crystal, space group, theory, result
monoclinic Co2Fe, C2/m, r²SCAN, average QTAIM atomic volume of Fe 10.9 Å³; average QTAIM atomic volume of Co 11.4 Å³
Ca2LaCu9, R-3m, r²SCAN, average QTAIM atomic volume of Ca 13.4 Å³; average QTAIM atomic volume of La 21.3 Å³; average QTAIM atomic volume of Cu 16.3 Å³